With DFT-HSE06, we obtain for a substitutional Ni impurity at the Al site (site 1 of 2) in monoclinic Al4O7Sr (space group #15) (substituted fraction x = 1/8) an a-axis lattice constant of 13.16 Å, a unit cell dimension b of 9.066 Å, a unit-cell parameter c of 5.552 Å, a ⟨dNN⟩ (dopant site, 4-fold coordination) of 1.848 Å and a change in average atomic volume of 0.933 %.
With r²SCAN+D3(BJ), we obtain for a substitutional Nb impurity at the Ta site (site 2 of 2) in 6R-S2Ta (with 25% niobium) an a-axis lattice constant of 3.343 Å, a unit-cell parameter c of 35.70 Å, a ⟨dNN⟩ (dopant site, 6-fold coordination) of 2.474 Å and a change in average atomic volume of -0.054 %.